gaseous PS2⁺, singlet, rearranged, cation of: phosphorus disulfide by ωB97X-D3(BJ) => shortest d(P–S) 1.981 angstrom, angle between two P–S bonds 66 °